Calculated properties

Formula	Space group	Theory	Result
TaNbTe8	P422	MACE-MPA-0 (machine-learned potential)	modulus of rigidity (Hill average) 25.55 GPa; isotropic Young's modulus in the Voigt–Reuss–Hill (VRH) scheme 63.74 GPa; C11 88.12 GPa; C12 30.68 GPa; C13 16.61 GPa; C33 77.56 GPa
TaNb4N5	Cm, no. 8	PBEsol	ΔH_f -1.4 eV/atom